Computed values

Calculations on XeF$_{4}$ (space group I4/m) with TASK (remark: doubtful) yield an electron effective mass m* of 3.17 m₀.

With HSE06, we obtain for CuAg$_{3}$Br$_{8}$ (space group R$\bar{3}$m) (at p = 4 GPa) (remark: doubtful: the run may have ended in a false, metastable or unconverged electronic or spin state) a density of states within about 0.4 eV of the Fermi energy of 0.443 states/eV per atom.